Simulation summary

According to rev-vdW-DF2, CHC(ads) on O-precovered Ru(0001) with an O areal density of 9.8 × 10^14 cm⁻² (A = 1.02 nm²) (remark: this method missed its lab check on clean surfaces) has a formation energy (reference species: CH4(g), H2(g)) of 3.14 eV and a change in adsorption energy relative to the clean surface (positive = weaker binding) of 1.30 eV. According to r2SCAN+rVV10//rev-vdW-DF2, cyclo[CH2CH2CH2CH2CH2CH] adsorbed on Si-terminated C49-TiSi2(021) (axes a < c < b) (remark: the same calculation in rev-vdW-DF2 missed its lab check) has a formation energy (reference species: CH4(g), H2(g)) of 3.87 eV. At the rev-vdW-DF2 level, Ir(CH2CCH2)(CO)3 adsorbed on Si-terminated IrSi(011) (axes b < a < c) (remark: this method missed its lab check) shows an E_form using solid Ir and CH4, H2O and H2 gases as references of 6.78 eV. At the rev-vdW-DF2 level, CHCHCCH adsorbed on the Ir(211) surface (remark: this method missed its lab check) shows a formation energy (reference species: CH4(g), H2(g)) of 3.21 eV. At the rev-vdW-DF2 level, Mo(CH2CHCH2)(CO)2 adsorbed on the Mo(321) surface (remark: this method missed its lab check) shows an E_form using solid Mo and CH4, H2O and H2 gases as references of 2.27 eV. According to RPBE//rev-vdW-DF2, CH3CHOH(ads) on Cl-precovered Rh(111) with an Cl areal density of 6.0 × 10^14 cm⁻² (A = 1.01 nm²) (remark: the same calculation in rev-vdW-DF2 missed its lab check on clean surfaces) has an E_form (ref. CH4(g), H2O(g), H2(g)) of 2.79 eV and a change in adsorption energy relative to the clean surface (positive = weaker binding) of 0.32 eV. According to optB88-vdW//rev-vdW-DF2, ScBr2* on Al/Sc-terminated Al3Sc(111) (remark: the same calculation in rev-vdW-DF2 missed its lab check) has a formation energy E_f with respect to solid scandium and gaseous HBr and H2 of -5.24 eV. According to r2SCAN, near-interfacial V_O in an amorphous ZrO2/Al2O3 bilayer, both layers amorphous (mixed Al/Zr coordination (3 Al, 1 Zr), 2.0 Å inside a-Al2O3 from interface 2, EF at the top of the a-ZrO2 valence band, μ set by molecular O2) (remark: one site in one model; includes a wider rearrangement of the stack; not converged with the cell's size; a lower structure may be missing; not checked against measurements) has a defect formation energy in charge state +2 of -0.14 eV. At the r2SCAN level, near-interfacial V_O in an amorphous Al2O3/InGaZnO4 bilayer, both layers amorphous (in a-InGaZnO4 3.8 Å from interface 1, at a site bound to 3 Ga, Fermi energy at the a-InGaZnO4 valence-band edge, against the isolated O2 molecule) (remark: one site in one model; not checked against measurements) shows a defect formation energy in charge state 0 of 4.46 eV. According to r2SCAN, Cl on O's site in amorphous Ga2O3 (at an O site originally bonded to Ga at 1.86 Å, Ga at 1.94 Å, Ga at 2.05 Å, Ga at 2.08 Å, Fermi level at the conduction band minimum, against ½Cl2 and ½O2) (remark: a learned potential made the glass; not checked against measurements; one site in one model; includes a lasting rearrangement of the glass; a lower form of another sort isn't counted) has a formation energy in charge state +1 of 2.83 eV. At the optB88-vdW//rev-vdW-DF2 level, Ni(cyclo[C(CHCH3)CHCHCHCH]) adsorbed on Ni/Si-terminated NiSi(111) (remark: the same calculation in rev-vdW-DF2 missed its lab check) shows a formation energy E_f with respect to solid nickel and gaseous CH4 and H2 of 4.91 eV. According to RPBE//rev-vdW-DF2, MoHCp2 adsorbed on Mo/N-terminated β-Mo2N(001) (remark: the same calculation in rev-vdW-DF2 missed its lab check) has a formation energy E_f with respect to solid molybdenum and gaseous CH4 and H2 of 12.44 eV.